Calculated properties

Calculations on the etch step (*O)SiF3 + HF(g) + HF(g) → *OH + HF(g) + SiF4(g) (HF breaking the last Si-O back bond, with a second HF as the proton's relay; once the site has reacted with 1 HF) on hydroxylated α-quartz SiO2(0001) with 9.7 geminal silanols per nm² (lateral cell area of 1.44 nm²) with r2SCAN+rVV10 (remark: other bonds change too) yield a r(O–H) for the newly formed bond, product of 0.98 Å.

Calculations on substitutional P on the O site in IGZO (InGaZnO4) (space group P2/m, No. 10) (Ga and Zn ordered in rows, charge +2, spin 1/2, on the O site with 2 Ga and 2 Zn at a mean 2.03 Å, about C1 symmetry, nucleus: In with 6 O at 2.06 to 2.38 Å, 3.06 Å from the atom with the most spin) with DD-PBE0 on HSE06 geometries (remark: this charge is never the stable one) yield an indium-115 quadrupole coupling constant eQV_zz/h of 211 MHz and a Voronoi spin population of the atom of 0.006 electrons.

With harmonic transition-state theory on r2SCAN+rVV10//rev-vdW-DF2, we obtain for CCHCHCHCHCC* + O* → CCHCHCCHCC* + OH* on Ru(10-15) (remark: the same calculation in rev-vdW-DF2 missed its lab check on barriers; the barrier may be far too high, as the path may not begin at the reactant's lowest pose) a log10 k_fwd (s⁻¹ per site, unit coverages) at 200 °C of -2.8, a log10 k_fwd (s⁻¹ per site, unit coverages) at 300 °C of 0.1, a log10 k_fwd (s⁻¹ per site, unit coverages) at 400 °C of 2.2 and a log10 of the reverse reaction rate per site in s⁻¹ at unit coverages and 300 °C of -1.4.